Simulation summary

compound	case	method	remark	¹⁷O QCC (C_Q) [MHz]	quadrupolar asymmetry
a-InGaZnO4 at a low density of 5.24 g/cm³	O atom (bonded to 2 In and 2 Zn; 3.73 Å from the defect) at interstitial H (charge -1; as a hydroxyl; nearest metals In at 2.6 Å, Zn at 2.6 Å, Ga at 3.0 Å, Ga at 3.0 Å and Ga at 3.1 Å)	DFT-r2SCAN	such values missed their lab check; a learned potential made the glass; metals trap two of the electrons, and in HSE06 such forms are almost never as stable as charge +1	-3.54	0.23